DFT results

PET-MAD-S 1.6 (machine-learned potential) predicts that Mo3TiAs8 in Pm has a ΔE_f of -0.22 eV/atom.